VFeSb [F-43m] (cell parameters taken from NbFeSb) was studied in TPSS, where its net magnetic moment μ equals 0.00 μB/atom.
Ta3Ni [Pm-3m] (cell parameters taken from Mo3Ni) was studied in SCAN, where its net magnetic moment μ equals 0.00 μB/atom.
CoCuGa2 [Fm-3m] (cell parameters taken from CoCuAl2) was studied in PBE, where its net magnetic moment μ equals 0.00 μB/atom.
ZrRuN [P4/nmm] was studied in PBE, where its net magnetic moment μ equals 0.15 μB/atom.
TaAgCo2 [P4/mmm] (cell parameters taken from TaRuCo2) was studied in PBE, where its net magnetic moment μ equals 0.00 μB/atom.
Within PBEsol, V3HfCN3 [P4mm] (cell parameters taken from Ti3HfCN3) is found to have a net magnetic moment μ of 0.08 μB/atom.
Within PBE, RuCu2 [I4/mmm] (on the lattice of RuAl2) is found to have a net magnetic moment μ of 0.48 μB/atom.
NiAs [P63/mmc] (on the lattice of NiSb) was studied in PBEsol, where its net magnetic moment μ equals 0.00 μB/atom.
dinickel silicide [I4/mmm] (cell parameters taken from Pt2Si) was studied in LDA, where its net magnetic moment μ equals 0.00 μB/atom.
CuZnO2 [I-42d] was studied in AM05 (remark: doubtful: the smearing may have much effect on the result), where its net magnetic moment μ equals 0.04 μB/atom.
NiCl [Fm-3m] was studied in LDA, where its net magnetic moment μ equals 0.00 μB/atom.
Within PBEsol, VCoSn [F-43m] (cell parameters taken from NbCoSn) is found to have a net magnetic moment μ of 0.00 μB/atom.